DFT results

| Crystal | Symmetry | System | Method | Result |
|---|---|---|---|---|
| SnGeSiN4 | P2_1/m | (010) face, film thickness 4.7 Å | HSE06@PBE | ionisation energy 6.52 eV |
| BaNbSbO6 | P312 | - | revPBE | ΔHf -2.23 eV per atom |